First-principles data

Crystal & System & Functional & Remark & Initial-state ΔBE(O 1s) vs. the O mean in the defect-free film [eV] & Initial-state chemical shift of the O 1s XPS binding energy from the same atom's defect-free value [eV] \\
\hline
amorphous indium gallium oxide with an atomic In:Ga ratio of 1:1 & O atom (bonded to 2 In and 1 Ga; 3.90 Å from the defect) at interstitial H (charge -1; as a hydroxyl; nearest metals Ga at 2.4 Å, Ga at 2.5 Å, In at 2.7 Å, In at 2.7 Å and Ga at 2.7 Å) & DFT-r2SCAN & not checked against measurements; a learned potential made the glass; metals trap two of the electrons, and in HSE06 such forms are almost never as stable as charge +1; includes a lasting rearrangement of the glass; without the cell's charged background, about 0.2 eV higher per unit of positive charge; with the core hole its sign may differ & -0.14 & 0.13 \\
amorphous InGaZnO4 of low density (5.53 g/cm³) & O atom (bonded to 1 In, 1 Ga and 1 Zn; 3.24 Å from the defect) at interstitial H (charge -1; as a hydroxyl; nearest metals Ga at 2.4 Å, Ga at 2.5 Å, Zn at 2.5 Å, Zn at 2.7 Å and In at 2.9 Å) & DFT-r2SCAN & not checked against measurements; a learned potential made the glass; metals trap two of the electrons, and in HSE06 such forms are almost never as stable as charge +1; includes a lasting rearrangement of the glass; without the cell's charged background, about 0.2 eV higher per unit of positive charge; with the core hole its sign may differ & 0.20 & 0.41 \\